RhSi (space group Pnma), jump of one host Si atom into a neighboring Si vacancy, 3.09 Å jump with fractional vector 0, -1, 0 by RPBE (remark: not checked against measurements; the jump passes through an intermediate minimum) → forward hop barrier 0.85 eV
freestanding (011)-oriented monoclinic ZrO₂ (P21/c) thin film with a thickness of 8 cation layers, biaxially strained by -3%, no adsorbates by LDA on r2SCAN+rVV10 geometries (remark: not checked against measurements) → surface energy γ (mean of both faces, relative to the equally strained crystal) 1.73 J/m2, ΔE vs. unstrained bulk m-phase (P21/c) 507.5 meV per cation, total energy of the uncleaved crystal at matching strain relative to that of undeformed monoclinic bulk (space group P21/c) 24.6 meV per cation, magnitude of the vacuum-level offset between the two faces 0.00 eV
a shorted capacitor of tetragonal (P4mm) PbTiO3 (001) between Pd(001) electrodes, 17 cation planes thick, ending in TiO2, fcc Pd strained to fit the film, abrupt single-domain model by TASK on r2SCAN+rVV10 geometries (remark: the same calculation in r2SCAN+rVV10 missed its lab check; carriers spilled into the film in r2SCAN+rVV10, so barriers and fields reflect a pinned band edge, not the interface; includes any change in the interface's bonding) → ΔΦB for electrons (P away from electrode − P toward electrode) 1.26 eV
Si₄₀C₄₄H₆₀ model of a-SiC:H at 42 at% H, reaction Si-C + H2O → Si-OH + H-C of one molecule with one Si-C bond, for cleavage of one typical Si–C bond of length 1.88 Å, Si center bound to 4 C, departing C bound to 2 H and 2 Si, angles at C of 107°, 108° and 111° to the bond by PBE0-D3(BJ) on r2SCAN+rVV10 geometries (remark: not checked against measurements; the glass is a bond-switching model) → pre-reactive complex energy relative to the separated reactants (free molecule and empty glass) -0.38 eV
Mo(110)-(2×1)-O (θ = 1/2, 3-fold hollow sites), intact adsorbed NO, surface coverage 0.89 nm⁻² by r2SCAN on r2SCAN+rVV10 geometries (remark: a bond of the surface opens) → WF after adsorption 5.44 eV
gas-phase reaction ScH3 → ScH2 + H by PBE0-D3(BJ) → Sc-H bond length to the leaving ligand in the reactant 1.818 Å, total WMBO to the leaving ligand 0.81, relaxed force constant of the cleaved bond, before cleavage 141 N/m, total Bader charge of the departing ligand in the reactant complex -0.64 e, ΔE_elec for dissociation into unrelaxed fragments 290 kJ/mol
amorphous InGaZnO4 of low density (4.75 g/cm³), O atom (bonded to 1 In, 1 Ga and 1 Zn; 3.13 Å from the defect) at an O vacancy (charge 0; the missing O was bonded to 1 In, 1 Ga and 1 Zn; nearest metals In at 1.6 Å, Ga at 1.7 Å, Zn at 1.8 Å, In at 3.7 Å and Zn at 4.0 Å) by r2SCAN meta-GGA (remark: not checked against measurements; a learned potential made the glass; with the core hole its sign may differ) → O 1s XPS binding energy shift (initial-state approximation) referenced to the mean of all O sites in the defect-free film -0.26 eV, O 1s BE shift (initial state only, same atom, defective minus pristine) 0.22 eV
Ge–Ge bond rupture on OH⁻ attack in aqueous medium (germanium represented by the cluster Ge(GeH₃)F₂–GeH₃), 3 added explicit waters, c(etchant) = 1 mol/L, along the associative path by r2SCAN-D4/SMD//B3LYP-D4 (remark: this method missed its lab check; no saddle was found, so a constrained structure stands in for it) → ΔG(separated reactants → TS2) for Ge–Ge bond cleavage at 25 °C 53.8 kJ/mol
La/Nb co-doped tetragonal HfO₂ (P42/nmc) with 3.12% La and 3.12% Nb on the cation sites, unstressed, disorder represented by a single Hf₃₀LaNbO₆₄ quasirandom cell by r2SCAN meta-GGA (remark: the same calculation in r2SCAN+rVV10 missed its lab check; the tetragonal cell is distorted, and is tetragonal only on average) → energy relative to the polar orthorhombic Pca2_1 phase 58.7 meV per formula unit
Al (space group Fm3̄m), substitutional Li on the Al site at the (111) intrinsic stacking fault, bulk site taken as the zero of energy by RPBE on rescaled r2SCAN geometries (VASP) (remark: not checked against measurements) → relative energy of the site with local hexagonal stacking at a distance of 1.2 Å from the middle of the fault 0.002 eV, site energy at 3.5 Å from the fault center (cubic stacking) -0.005 eV
amorphous oxide with a metal composition of In:Ga:Zn = 1:2:1, Ga atom (bonded to 4 O; 2.95 Å from the defect) at an O vacancy holding one H (charge -1; as H on metal; the missing O was bonded to 1 In, 1 Ga and 1 Zn; nearest metals Ga at 1.7 Å, In at 2.1 Å, Zn at 2.5 Å, Ga at 2.9 Å and Ga at 3.1 Å) by LAK on r2SCAN geometries (remark: such values missed their lab check; a learned potential made the glass; it may ionize in a larger cell; metals trap two of the electrons, and in HSE06 such forms are almost never as stable as charge +1) → ⁷¹Ga NMR quadrupolar coupling parameter C_Q 17.6 MHz
bare amorphous Al2O3, surface Al atom (bonded to 4 O, and to O of the adsorbate; 2.4 Å below the adsorbate-free surface's top heavy atom) beside intact adsorbed H2O, coverage 0.90 per nm² by HSE06 ΔSCF on r2SCAN+rVV10 geometries (remark: one small patch, and a learned potential made the glass; at best metastable, as a reacted form is lower) → ΔEB(Al 2p3/2) relative to the substrate line 0.38 eV
gas-phase dipolar dissociation e⁻ + CrI → Cr⁺ + I⁻ + e⁻ by CCSD(T)//ωB97X-D3(BJ) (remark: not checked against measurements) → thermochemical threshold at 0 K 6.49 eV
(001) face of silicon (2×1 structure, rest of the surface covered with H), band of the wag of SbH2 bonded to Ge (one mode per cell) at the reacting site after the step SbH3(g) → SbH2* + H* (at the two atoms of one dimer (bare Ge and bare Ge)), cell area 2.4 nm² by r2SCAN+rVV10 (remark: not checked against measurements; this method's intensities are noisy on Si and Ge, and weak ones by twofold or more; the product may have lower forms) → IIR per cell (E ⊥ surface) 12 km/mol
dissociative electron ionisation of an isolated IrO molecule into Ir⁺, neutral O and 2 outgoing electrons by r2SCAN-D4//ωB97X-D3(BJ) (remark: not checked against measurements; a ground state's spin is unsure) → thermochemical threshold at 0 K 13.78 eV
gas-phase reaction W(CO)5(NMe3) → W(CO)4(NMe3) + CO by CCSD(T)//PBE0-D3(BJ) → bond strength as the dissociation enthalpy at T = 298 K 160.8 kJ/mol
free pair of neutral helium atoms, spin-polarized (unrestricted), lowest state found by scalar-relativistic r2SCAN → Nα − Nβ at R = 1.8 Å 0.00, Nα − Nβ at R = 2 Å 0.00, Nα − Nβ at R = 2.2 Å 0.00
W (space group Im3̄m), interstitial C diffusion, CH₄/H₂ atmosphere at 1 bar per gas, treated as a dilute solid solution with no compound precipitation by r2SCAN+rVV10 + harmonic transition-state theory on rescaled r2SCAN geometries and vibrations (remark: the same calculation in r2SCAN missed its lab check on diffusivities) → log10 P (permeability in atoms/m/s, T = 100 °C) -33.3, log10 P (permeability in atoms/m/s, T = 400 °C) -6.1, log10 P (permeability in atoms/m/s, T = 800 °C) 6.8
gas-phase EI fragmentation In(O)H + e⁻ → [InO]⁺ (ion–neutral complex) + H + 2e⁻ by ωB97M-V//ωB97X-D3(BJ) (remark: not checked against measurements) → thermochemical threshold at 0 K 11.28 eV
CoCp(CO)2 adsorbed on bare Ni(111), coverage 1.20 per nm², intact by rev-vdW-DF2 → shortest C-Ni bond length between adsorbate and surface 1.94 Å
gaseous SiH2I, name: iodosilyl radical by CCSD(T)//ωB97X-D3(BJ) → AIE 7.61 eV
pristine (100) surface of TiN, reaction RuO4 → RuO3* + O* at a full inhibitor layer of 1,2,4-triazole (bound by triazole → C2H2N3* + ½ H2; 5.6 per nm²), surface cell area 1.78 nm², p = 10 Pa by transition-state theory on rev-vdW-DF2//r2SCAN+rVV10 (remark: not checked against measurements; from a constrained structure, not a true saddle; the top may be a constrained point on the way into the layer; with estimated vibrations) → activation energy of the reaction from the adsorbed state, from the local Arrhenius slope at 250 °C 1.69 eV, lg(k/s⁻¹) for the reaction starting from the adsorbed state, 250 °C -4.2, log10 kr (reverse reaction, kr in s⁻¹) at 250 °C -6.3, base-10 logarithm of the reactive sticking coefficient, 250 °C -16.9
WC (space group P6̄m2), freestanding 0.43-nm-diameter nanowire oriented along the [21̄1̄0] direction, 4-atom W₂C₂ repeat unit by r2SCAN meta-GGA (remark: partly reconstructed from the ideal cut) → average relaxation-induced bond strain with respect to the ideal as-cut geometry -1.1 %, greatest width of the nanowire between atomic centres 2.6 Å
Al₃La₂Ge₄ (space group Cmce), geometry optimized at the r²SCAN level, axis convention a < c < b by DFT (PBEsol) → Fermi velocity averaged over the Fermi surface 5.62 ×10⁵ m/s
single Rh atom on freestanding 1H-phase WS₂ monolayer with both S atoms removed from each of two neighbouring columns by r2SCAN+rVV10 (remark: not checked against measurements) → activation energy for penetration of the sheet from the site where it lands 2.06 eV
elementary step CCHCHCHCC* + * → CCHCHCHC* + C* on Ru(0001) by r2SCAN+rVV10//rev-vdW-DF2 (remark: not checked against measurements) → ΔE_rxn (species adsorbed separately) -0.85 eV
bare Ir(111), C atom (bonded to H, 2 C and Pt, and to Ir of the surface) of intact adsorbed Pt(MeCp)Me3, coverage 0.98 per nm² by RPBE ΔSCF on r2SCAN+rVV10 geometries (remark: its lab check passed, but had no case like this) → BE(C 1s) relative to the Fermi edge with single-line experimental calibration 284.27 eV
4H-SiC, O-on-C substitution, at the h site of C, total magnetic moment 0 μ_B for q = +2 and 1 μ_B for q = +1 by DD-r2SCAN (remark: other motions may carry the capture; the carrier moves to other atoms on the way, and a lower barrier may exist; such barriers missed their lab check, and real ones can be far lower) → ΔEb for e⁻ capture (Marcus), initial charge state +2 0.15 eV
D022 Ni₃V, no grain boundaries, completely diffuse surface scattering, orientation average by r2SCAN + a Boltzmann size-effect model (remark: not checked against measurements; its bulk resistivity comes from a calculation that missed its lab check) → line resistivity at 295 K (5 nm CD, aspect ratio 1) 37.8 μΩ cm, line resistivity at 295 K (10 nm CD, aspect ratio 1) 25.4 μΩ cm, line resistivity at 295 K (20 nm CD, aspect ratio 1) 19.2 μΩ cm, line resistivity at 295 K (50 nm CD, aspect ratio 1) 15.5 μΩ cm
a shorted capacitor of tetragonal (P4mm) BaTiO3 (001) between SrO-ended SrRuO3(001) electrodes, 21 cation planes thick, ending in TiO2, cubic perovskite SrRuO3 strained to fit the film, abrupt single-domain model by r2SCAN+rVV10 (remark: the same calculation in HSE06 missed its lab check) → electron Schottky barrier height with polarization pointing away from the interface 1.17 eV, Schottky barrier for electrons ΦBn (P toward the contact) 0.32 eV, p-type Schottky barrier with polarisation pointing away from the interface 1.03 eV, hole Schottky barrier height with polarization pointing toward the interface 1.89 eV
Ga₂Ni₆Y₃ (space group Im3̄m), DFT-r2SCAN optimised crystal structure by LAK + Boltzmann transport with a constant relaxation time (remark: the same calculation in r2SCAN missed its lab check on Hall coefficients for a constant mean free path) → low-field Hall coefficient R0 at T = 295 K -8.87 ×10⁻¹⁰ m³/C
ligand-exchange pathway from HfCl₄ + BH₃ to HfHCl₃ + BH₂Cl in the gas phase by PW6B95-D3(BJ)//ωB97X-D3(BJ) (remark: not checked against measurements) → enthalpy change from reactants to products at 298 K 98.0 kJ/mol